Simulation summary

| Compound | Space group | Method | Θ_D (elastic) [K] |
|---|---|---|---|
| GaZr₄Sc | Cmmm | GGA-PBEsol | 218.7 |